Calculated properties

Task: estimate the HSE06 on r2SCAN geometries result for a Zn atom (bonded to 4 O; 3.87 Å from the defect) at interstitial H (charge +1; as a hydroxyl; nearest metals In at 2.7 Å, In at 2.8 Å, Zn at 2.9 Å, Zn at 2.9 Å and Ga at 3.1 Å) in amorphous In-Ga-Zn-O (In:Ga:Zn = 1:1:2) (remark: such values missed their lab check; a learned potential made the glass).
Answer: electric quadrupole interaction constant C_Q(⁶⁷Zn) 22.6 MHz

Task: estimate the HSE06 result for a Fe-on-Al substitution (Fe$_{Al}$) in CuAu-ordered Ga$_{0.5}$Al$_{0.5}$As (an ordered alloy) (remark: unreliable, as a larger cell changes the relaxation energy greatly; this method missed its lab check on levels).
Answer: reorganisation energy λ for electron capture by a centre of charge 0 0.11 eV

Task: estimate the DD-PBE0 on r2SCAN geometries result for a single interstitial Ti atom in a-SiO$_{2}$ (charge 0, mean over cells) (remark: not checked against measurements; a learned potential made the glass; may be too low, as a lower state was found; a lower path may be missing; a saddle is unconfirmed).
Answer: energy barrier to migrate 10 Å from the most stable site 3.05 eV

Task: estimate the r2SCAN+rVV10 result for the reaction Al-N + H2 → Al-H + H-N of one molecule with one Al-N bond in glassy Al$_{3}$O$_{3}$N (at one 1.92 Å bond picked for a low transition state, with the attacked Al bonded to 1 O and 3 N, and the leaving N to 4 Al at angles of 101°, 106° and 133° to the bond) (remark: this method missed its lab check on reaction energies; a learned potential made the glass; other bonds change too; the search is unsure in glasses with a metal).
Answer: reaction free energy (25 °C, 1 bar of each gas) 1.05 eV, reaction free energy (400 °C, 1 bar of each gas) 1.57 eV and reaction free energy (900 °C, 1 bar of each gas) 2.26 eV

Task: estimate the HSE06 on r2SCAN geometries result for an O atom (bonded to 1 Ga and 3 Zn; 3.19 Å from the defect) at an O vacancy (charge 0; the missing O was bonded to 1 Ga and 3 Zn; nearest metals Zn at 1.4 Å, Zn at 1.8 Å, Zn at 1.9 Å, Ga at 3.0 Å and Zn at 3.4 Å) in amorphous oxide of Ga and Zn in the atomic ratio 1:5 (remark: such values missed their lab check; a learned potential made the glass; includes a lasting rearrangement of the glass).
Answer: ¹⁷O quadrupole coupling C_Q (eQV_zz/h) 2.16 MHz

Q: What does PBEsol on HSE06 geometries give for a W-on-Hf substitution complexed with a Sn-on-Hf substitution (W$_{Hf}$–Sn$_{Hf}$) in monoclinic hafnium oxide (charge 0, spin 1, about C1 symmetry, nucleus: W with 7 O at 2.02 to 2.19 Å, part of the defect and with the most spin)?
A: The spin density integrated over the atom's Voronoi cell is 1.352 electrons.

Task: estimate the PBEsol on HSE06 geometries result for a Fe-on-Ga substitution complexed with an Al-on-Ga substitution (Fe$_{Ga}$–Al$_{Ga}$) in beta-gallium oxide (charge +1, spin 2, on the Ga site with 6 O at a mean 2.00 Å and the Ga site with 6 O at a mean 2.00 Å, about C1 symmetry, nucleus: Ga with 4 O at 1.82 to 1.90 Å, 3.29 Å from the atom with the most spin) (remark: the ground state is unsure; the isotropic part lacks core polarization).
Answer: ⁶⁹Ga isotropic hyperfine coupling 7.54 MHz and axial hyperfine coupling constant b of ⁶⁹Ga (with A∥ = a + 2b) 1.16 MHz

Q: What does RPBE//r2SCAN+rVV10 give for the removal of one surface atom as AlI3(g) on clean Al(100) surface after uptake of 6.3 I atoms/nm² (1.27 nm² cell) (remark: not checked against measurements; a rebuilt layer, which a real surface needn't reach; an upper bound)?
A: The ΔE$_{rem}$ (minimum over sites found, any ligands supplied by the surface) is 0.99 eV.

Task: estimate the HSE06-D3(BJ)//r2SCAN+rVV10 result for the reaction O-H* + Ta(NtBu)(NMe2)3 → O-Ta(NtBu)(NMe2)2* + HNMe2 (first ligand exchange) on hydroxylated α-Al$_{2}$O$_{3}$(0001) surface with 15.3 nm⁻² of bridging OH (1.37 nm² cell) (remark: not checked against measurements; other bonds change too).
Answer: overall reaction energy ΔE (isolated reactants → isolated products) -1.80 eV

Task: estimate the r2SCAN on r2SCAN+rVV10 geometries result for a vacuum-separated Hf$_{0.5}$Zr$_{0.5}$O$_{2}$ (011) slab containing 8 cation planes and constructed from the non-centrosymmetric orthorhombic structure (space group Pca2_1) (polar axis c, Hf and Zr in alternate planes, with 2 × (F⁻ added on the positive face and O replaced by F on the negative face) per 37 Å² cell) (remark: not checked against measurements; includes the effect of the field from its faces' net charge; the bare film is only metastable; it may have no barrier to the lower form; only metastable).
Answer: reaction energy per pair of surface charges added to the bare film, consuming HF and releasing H$_{2}$O (negative = favorable) -2.583 eV

Task: estimate the optB88-vdW//rev-vdW-DF2 result for atomic H adsorbed on Al-terminated Al3Ti(110) precovered with 11.4 Cl per nm² (1.4 nm² cell) (remark: the same calculation in rev-vdW-DF2 missed its lab check on clean surfaces; the surface itself rearranges; the layer rearranges into a lower form than its reference; an adsorbed state may be short-lived; the layer has a lower arrangement that the search missed; may include a further rebuilding of the surface).
Answer: reaction energy of formation from gaseous H$_{2}$ -0.30 eV and ΔΔE_ads vs. clean surface (positive = weaker binding) -0.16 eV

Q: What does PBEsol give for the band of the antisymmetric Al-N stretch of NH bonded to three Al (one mode per cell) at the reacting site before the step O-H* + HfCl4 → O-HfCl3* + HCl on OH/H-terminated AlN(10-10) (one OH on each surface Al, one H on each surface N) (0.9 nm² cell) (remark: not checked against measurements; less sure, as it couples to atoms that were held)?
A: The infrared intensity per cell for polarization perpendicular to the surface is 1.2 km/mol.